We ran HSE06 on r2SCAN+rVV10 geometries on calcium- and titanium-codoped wurtzite GaN, with 25% and 25% of cation sites occupied, respectively (fully relaxed Ga24Ca12Ti12N48 supercell, one special quasi-random structure) (remark: this method missed its lab check) and found that its computed bandgap (counting any defect levels) is 2.7 eV.

When the gas-phase reaction SbH2(OiPr) → SbH2(OH) + propene is calculated with transition-state theory on ωB97M-V//PBE0-D3(BJ) (remark: not checked against measurements), the log10[k∞(200 °C)/s⁻¹] is -14.1, the log10[k∞(300 °C)/s⁻¹] is -9.2 and the log10[k∞(400 °C)/s⁻¹] is -5.8.

When the second intermediate in the aqueous cleavage of the Si-N bond of Si(NHSiH3)F2-NHSiH3 (a cluster model of silicon nitride) by water (3 further explicit waters, in pure water, associative path; at this point: adduct) is calculated with B3LYP-D4/C-PCM, the distance between the central Si and the leaving N is 1.729 Å, the Si–O bond distance (new bond) is 1.712 Å and the entering group–reaction centre–leaving group bond angle is 119 °.

When a Zn atom (with a share of the trapped electrons; neighbours O at 1.94, 1.96 and 2.16 Å; nearest metal Zn at 2.53 Å; 2.77 Å from the defect) at interstitial H (charge -1; as a hydroxyl; nearest metals Ga at 2.5 Å, Zn at 2.8 Å, In at 2.9 Å, Ga at 3.0 Å and Zn at 3.3 Å) in amorphous In-Ga-Zn oxide (In:Ga:Zn = 1:1:2) is calculated with LAK ΔSCF on r2SCAN geometries (remark: not checked against measurements; a learned potential made the glass; metals trap two of the electrons, and in HSE06 such forms are almost never as stable as charge +1; includes a lasting rearrangement of the glass; without the cell's charged background, about 0.2 eV higher per unit of positive charge), the Zn 2p chemical shift in binding energy, referenced to the average of all Zn sites in the defect-free film is 0.15 eV.